With DFT (LDA), we obtain for the Nb-Pd compound NbPd7 in Fm-3m (at 3 GPa) a calculated bandgap of 0.00 eV.
With r²SCAN+D3(BJ), we obtain for C4H16Cl4FeN2 in P21/c a calculated bandgap of 0.94 eV.
Calculations on the Ir-Co-Ti compound IrCo6Ti5 in Cmmm (on the lattice of IrCo6Ni5) with hybrid DFT (HSE06) yield a calculated bandgap of 0.00 eV.
Calculations on Kr in Fm-3m with BEEF-vdW yield a calculated bandgap of 7.06 eV. Measurements on Kr (solid, Fm-3m) find a band gap of 11.7 eV (from Wannier series limit, n=2 and 3 lines, optical exciton series).
With DFT (PBEsol), we obtain for Fr5BrClI3 in P-1 (P1 order with 42% unlike pairs) a calculated bandgap of 3.49 eV.
With HSE03, we obtain for Na3TaF8 (sodium tantalum fluoride) in C2/c (at 6 GPa) a calculated bandgap of 6.93 eV.
Calculations on the Rh-Pd compound RhPd8 in I4/mmm (+2.25% biaxial strain in the (001) plane) with vdW-DF-cx yield a calculated bandgap of 0.00 eV.
Calculations on RbCuF6 (rubidium copper fluoride) in R-3 (on the lattice of RbAuF6) with r²SCAN0 yield a calculated bandgap of 3.65 eV.
Calculations on Mo3CoNi2Si3 (molybdenum cobalt nickel silicide) in P3m1 (on the lattice of Nb3CoNi2Si3) with DFT (r2SCAN) yield a calculated bandgap of 0.00 eV.
With hybrid DFT (HSE06), we obtain for the Co-Au-Cu-Sn compound CoAu2Cu3Sn6 in P3m1 a calculated bandgap of 0.00 eV.
Calculations on MgIn2SiN4 in I-42m (+1.6% biaxial strain in the (001) plane) with HSE12 yield a calculated bandgap of 2.76 eV.
With DFT (PBEsol), we obtain for SrCa2YTe4 in P2/m a calculated bandgap of 0.00 eV.